* HfRuIrAl (F-43m): rev-vdW-DF2 longitudinal sound velocity v_l (polycrystalline) 5.306 km/s, polycrystalline transverse sound velocity 2.983 km/s, elastic Debye temperature θ_D 398.2 K
* SrKAs (F-43m, #216): SevenNet-l3i5 (machine-learned potential) longitudinal sound velocity v_l (polycrystalline) 3.498 km/s, polycrystalline transverse sound velocity 1.838 km/s, elastic Debye temperature θ_D 183.2 K
* AlMoTaTi (F-43m, #216): DFT (LDA) longitudinal sound velocity v_l (polycrystalline) 5.280 km/s, polycrystalline transverse sound velocity 2.353 km/s, elastic Debye temperature θ_D 316.3 K
* Nb₂TaCN₂ (Cm, #8): DFT-PBEsol longitudinal sound velocity v_l (polycrystalline) 7.609 km/s, polycrystalline transverse sound velocity 4.447 km/s, elastic Debye temperature θ_D 663.6 K
* GaAlPSb (Cc, #9): PET-OMAD-S+D3(BJ) (machine-learned potential) longitudinal sound velocity v_l (polycrystalline) 5.124 km/s, polycrystalline transverse sound velocity 2.844 km/s, elastic Debye temperature θ_D 330.1 K
* Y₄AsBiSb₂ (Cmmm, #65): DFT-PBEsol longitudinal sound velocity v_l (polycrystalline) 4.263 km/s, polycrystalline transverse sound velocity 2.434 km/s, elastic Debye temperature θ_D 266.1 K
* cubic perovskite BaNbO3 (Pm-3m), at 10 GPa: PET-OMAD-S (machine-learned potential) longitudinal sound velocity v_l (polycrystalline) 7.095 km/s, polycrystalline transverse sound velocity 3.785 km/s, elastic Debye temperature θ_D 536.6 K
* Ag₂SrBaS₂Se (Cm, #8): DFT-PBEsol longitudinal sound velocity v_l (polycrystalline) 3.808 km/s, polycrystalline transverse sound velocity 2.014 km/s, elastic Debye temperature θ_D 226.9 K